DFT results

[SevenNet-0 (machine-learned potential)] PdNiAgSn (I4̄m2) (remark: doubtful: it relaxed to a cell whose proportions differ from the given one's by over 8%): modulus of rigidity (Hill average) = 12.48 GPa, Young's modulus E in the Hill approximation = 36.19 GPa, elastic stiffness c11 = 131.3 GPa, elastic stiffness c12 = 105.7 GPa, elastic stiffness c13 = 121.5 GPa, elastic stiffness c33 = 137.3 GPa
[MACE-MPA-0 (machine-learned potential)] LaSc₂NO₂ (P3̄m1): modulus of rigidity (Hill average) = 103.8 GPa, Young's modulus E in the Hill approximation = 258.7 GPa, elastic stiffness c11 = 304.4 GPa, elastic stiffness c12 = 90.71 GPa, elastic stiffness c13 = 101.3 GPa, elastic stiffness c33 = 330.0 GPa
[GGA-PBEsol] BaAl₂S₄ (I422): modulus of rigidity (Hill average) = 21.20 GPa, Young's modulus E in the Hill approximation = 53.30 GPa, elastic stiffness c11 = 59.13 GPa, elastic stiffness c12 = 18.86 GPa, elastic stiffness c13 = 19.12 GPa
[SevenNet-l3i5 (machine-learned potential)] CaAg₂SnTe₄ (I4̄2m): modulus of rigidity (Hill average) = 6.95 GPa, Young's modulus E in the Hill approximation = 19.51 GPa, elastic stiffness c11 = 40.87 GPa, elastic stiffness c12 = 34.73 GPa, elastic stiffness c13 = 28.98 GPa, elastic stiffness c33 = 36.82 GPa
[GGA-PBEsol] Cs₃Ag₂I (P4/mmm): modulus of rigidity (Hill average) = 6.63 GPa, Young's modulus E in the Hill approximation = 16.37 GPa, elastic stiffness c11 = 18.57 GPa, elastic stiffness c12 = 6.67 GPa, elastic stiffness c13 = 6.84 GPa
[SevenNet-l3i5 (machine-learned potential)] Ti₂NbRh₃ (P4/mmm): modulus of rigidity (Hill average) = 37.18 GPa, Young's modulus E in the Hill approximation = 105.3 GPa, elastic stiffness c11 = 240.7 GPa, elastic stiffness c12 = 191.7 GPa, elastic stiffness c13 = 194.9 GPa, elastic stiffness c33 = 245.6 GPa
[PET-MAD-S 1.6 (machine-learned potential)] CsKWO₂F₄ (Cm): modulus of rigidity (Hill average) = 9.46 GPa, Young's modulus E in the Hill approximation = 24.10 GPa, highest Γ-point phonon frequency of the simulation cell = 887.0 cm⁻¹, formation energy referenced to the C2/m phases of Cs₂WO₂F₄ and K₂WO₂F₄ = 16.54 meV/atom, Poisson's ratio ν_H in the Hill approximation = 0.273, longitudinal sound velocity v_l (polycrystalline) = 2.516 km/s
[PET-OMAD-S (machine-learned potential)] Ti₃NbW₂Al₂ (I4mm): modulus of rigidity (Hill average) = 65.03 GPa, Young's modulus E in the Hill approximation = 170.2 GPa, highest Γ-point phonon frequency of the simulation cell = 334.8 cm⁻¹, formation energy referenced to the P4/mmm phases of Ti₂WAl and Nb₂WAl = -13.67 meV/atom, Poisson's ratio ν_H in the Hill approximation = 0.309, longitudinal sound velocity v_l (polycrystalline) = 5.244 km/s
[MACE-MPA-0 (machine-learned potential)] CsRbGa₂O₄ (I4̄): modulus of rigidity (Hill average) = 24.89 GPa, Young's modulus E in the Hill approximation = 65.70 GPa, elastic stiffness c11 = 116.8 GPa, elastic stiffness c12 = 34.30 GPa, elastic stiffness c13 = 49.14 GPa, elastic stiffness c33 = 64.54 GPa
[MACE-MPA-0 (machine-learned potential)] Rb₅AgO₂Te (P4/mmm): modulus of rigidity (Hill average) = 8.79 GPa, Young's modulus E in the Hill approximation = 22.98 GPa, elastic stiffness c11 = 34.38 GPa, elastic stiffness c12 = 8.56 GPa, elastic stiffness c13 = 12.73 GPa, elastic stiffness c33 = 44.24 GPa
[PET-OMat-S (machine-learned potential)] EuZn₂GaSi (I4mm): modulus of rigidity (Hill average) = 45.55 GPa, Young's modulus E in the Hill approximation = 110.5 GPa, elastic stiffness c11 = 121.0 GPa, elastic stiffness c12 = 22.61 GPa, elastic stiffness c13 = 41.74 GPa, elastic stiffness c33 = 124.5 GPa
[PET-OMAD-S+D3(BJ) (machine-learned potential)] AgCuCdGeSe₄ (I4̄): modulus of rigidity (Hill average) = 17.00 GPa, Young's modulus E in the Hill approximation = 46.93 GPa, elastic stiffness c11 = 81.58 GPa, elastic stiffness c12 = 60.95 GPa, elastic stiffness c13 = 57.91 GPa, elastic stiffness c33 = 73.04 GPa
[PET-OMAD-S (machine-learned potential)] Y₂CuGa (Fm3̄m): modulus of rigidity (Hill average) = 32.99 GPa, Young's modulus E in the Hill approximation = 84.91 GPa, elastic stiffness c11 = 98.12 GPa, elastic stiffness c12 = 50.59 GPa, elastic stiffness c44 = 41.09 GPa, Poisson's ratio ν_H in the Hill approximation = 0.287
[GGA-PBEsol] Cs₂AgF₅ (P4/mmm) (remark: doubtful: it relaxed to a cell whose proportions differ from the given one's by over 8%): modulus of rigidity (Hill average) = 8.04 GPa, Young's modulus E in the Hill approximation = 21.10 GPa, elastic stiffness c11 = 30.26 GPa, elastic stiffness c12 = 5.37 GPa, elastic stiffness c13 = 16.21 GPa, elastic stiffness c33 = 40.90 GPa
[GGA-PBEsol] CdS (Cmc2₁): modulus of rigidity (Hill average) = 17.12 GPa, Young's modulus E in the Hill approximation = 46.96 GPa, Poisson's ratio ν_H in the Hill approximation = 0.372, longitudinal sound velocity v_l (polycrystalline) = 4.169 km/s, transverse elastic wave velocity in the polycrystal = 1.884 km/s, elastic Debye temperature θ_D = 216.7 K [expt.: CdS (P63mc): shear modulus 15 GPa, Young's modulus 45 GPa, longitudinal speed of sound 4.25 km/s (single crystal, low temperature, resonant Brillouin scattering); CdS (hexagonal, P63mc): Poisson's ratio 0.38 (293 K, polycrystal average from single-crystal data); CdS (hexagonal, class 6mm, P63mc): transverse speed of sound 1800 m/s, or 1.8 km/s (piezoelectrically stiffened shear mode v4D); CdS (wurtzite, P63mc): Debye temperature 220 K]
[MACE-MPA-0 (machine-learned potential)] TiRhCuAl (F4̄3m): modulus of rigidity (Hill average) = 45.74 GPa, Young's modulus E in the Hill approximation = 125.7 GPa, elastic stiffness c11 = 184.8 GPa, elastic stiffness c12 = 156.5 GPa, elastic stiffness c44 = 94.84 GPa, Poisson's ratio ν_H in the Hill approximation = 0.374
[GGA-PBEsol] NaNbTe₂ (P6̄m2): modulus of rigidity (Hill average) = 23.14 GPa, Young's modulus E in the Hill approximation = 60.11 GPa, elastic stiffness c11 = 100.5 GPa, elastic stiffness c12 = 26.52 GPa, elastic stiffness c13 = 27.15 GPa
[MACE-MPA-0 (machine-learned potential)] KRbAl₂O₄ (I4̄): modulus of rigidity (Hill average) = 31.33 GPa, Young's modulus E in the Hill approximation = 81.60 GPa, highest Γ-point phonon frequency of the simulation cell = 835.5 cm⁻¹, formation energy referenced to the I4̄2d phases of RbAlO₂ and KAlO₂ = 3.639 meV/atom, Poisson's ratio ν_H in the Hill approximation = 0.302, longitudinal sound velocity v_l (polycrystalline) = 5.854 km/s
[PET-OMat-S (machine-learned potential)] Zr₂AuGa (Pmmm): modulus of rigidity (Hill average) = 39.36 GPa, Young's modulus E in the Hill approximation = 105.8 GPa, Poisson's ratio ν_H in the Hill approximation = 0.344, longitudinal sound velocity v_l (polycrystalline) = 4.135 km/s, transverse elastic wave velocity in the polycrystal = 2.018 km/s, elastic Debye temperature θ_D = 251.6 K
[PET-OMAD-S (machine-learned potential)] AgIn₂ (Fm3̄m): modulus of rigidity (Hill average) = 11.46 GPa, Young's modulus E in the Hill approximation = 32.22 GPa, elastic stiffness c11 = 69.98 GPa, elastic stiffness c12 = 50.04 GPa, elastic stiffness c44 = 12.58 GPa, highest Γ-point phonon frequency of the simulation cell = 151.2 cm⁻¹
[PET-MAD-S 1.6+D3(BJ) (machine-learned potential)] Cs2CaThSe4 (P2/m): modulus of rigidity (Hill average) = 22.83 GPa, Young's modulus E in the Hill approximation = 56.09 GPa, highest Γ-point phonon frequency of the simulation cell = 201.9 cm⁻¹, Poisson's ratio ν_H in the Hill approximation = 0.229, longitudinal sound velocity v_l (polycrystalline) = 3.521 km/s, transverse elastic wave velocity in the polycrystal = 2.089 km/s
[MACE-MPA-0 (machine-learned potential)] In₃AlSb₂As₂ (Pmm2): modulus of rigidity (Hill average) = 19.84 GPa, Young's modulus E in the Hill approximation = 52.19 GPa, highest Γ-point phonon frequency of the simulation cell = 309.2 cm⁻¹, formation energy referenced to the Pmm2 phases of In₃AlAs₄ and In₃AlSb₄ = 16.66 meV/atom, Poisson's ratio ν_H in the Hill approximation = 0.315, empirically predicted hardness H_V = 2.996 GPa
[MACE-MPA-0 (machine-learned potential)] W₅Nb₄ (C2/m): modulus of rigidity (Hill average) = 94.33 GPa, Young's modulus E in the Hill approximation = 254.2 GPa, Poisson's ratio ν_H in the Hill approximation = 0.348, longitudinal sound velocity v_l (polycrystalline) = 5.354 km/s, transverse elastic wave velocity in the polycrystal = 2.587 km/s, elastic Debye temperature θ_D = 337.4 K
[GGA-PBEsol] In₆AlAsSb₆ (Imm2): modulus of rigidity (Hill average) = 22.20 GPa, Young's modulus E in the Hill approximation = 57.23 GPa, highest Γ-point phonon frequency of the simulation cell = 297.8 cm⁻¹, Poisson's ratio ν_H in the Hill approximation = 0.289, empirically predicted hardness H_V = 3.352 GPa, longitudinal sound velocity v_l (polycrystalline) = 3.685 km/s